Computed values

PET-OMat-S (machine-learned potential) predicts that the point defect Va$_{Zn}$[0] (site 4 of 4) in ordered Cd$_{0.125}$Hg$_{0.375}$Zn$_{0.5}$S in P3m1 (48-atom supercell, referenced to the pure elements) has an E$_f$ of 3.48 eV.
r²SCAN gives the point defect Ga$_{Sn}$ (site 1 of 4) in ordered Sn$_{0.5}$Ge$_{0.5}$ in R3m (site fraction 1/16) a unit-cell parameter a of 4.310 Å, a lattice parameter c of 42.33 Å, a mean dopant–neighbour distance over the 4 closest atoms of 2.539 Å and a relative change in mean atomic volume of -1.473 %.
GGA-PBEsol predicts that Al$_2$Nb$_2$C$_3$ in C2/m has a bulk elastic modulus of 192 GPa.
r²SCAN predicts that the point defect C$_{i}$[0] in Sc$_2$CoAl$_8$ in P4/mmm (33-atom supercell, referenced to the pure elements) has an E$_f$ of 0.76 eV.
r²SCAN gives Te substituting for Se (next to 3 Ag and 1 In) in AgInSe2 in P3m1 (1 in 18) a unit-cell parameter a of 4.333 Å, a lattice parameter c of 7.063 Å, a mean dopant–neighbour distance over the 4 closest atoms of 2.703 Å and a relative change in mean atomic volume of 1.155 %.
GGA-PBEsol gives Ta$_2$Pd$_4$Au$_3$ in C2/m a calculated band gap of 0.00 eV.
mBEEF predicts that the point defect Bi$_{Mg}$ in MgCuSnS$_4$ in Imma (site fraction 1/4) (remark: doubtful: it includes the strain energy of another functional's geometry) has a ΔE$_{sub}$ of 1.56 eV.
GGA-PBEsol predicts that the point defect Ni$_{Ge}$ in MnCo$_2$Ge in Fm$\bar{3}$m (site fraction 1/8) has a ΔE$_{sub}$ of 1.59 eV.
HSE predicts that a Ca$_2$Ag(10$\bar{1}$0) slab in P$\bar{6}$2m (slab thickness = 14.1 Å) has an E$_{vac}$ − E$_F$ of 2.69 eV.
HSE predicts that the (100) surface of Ta5Pt in C2/m (19.3 Å film) has a near-Fermi-level density of states (DOS, window half-width ≈ 0.2 eV) of 0.594 states/eV per atom.
HSE predicts that a RbSr$_2$TaO$_5$(100) slab in Immm (slab thickness = 8.0 Å) has a surface energy γ of 0.76 J/m^2.
TASK gives a BeZnSe$_2$(010) slab in Pmc2$_1$ (slab thickness = 19.8 Å) a VBM depth below vacuum of 5.94 eV.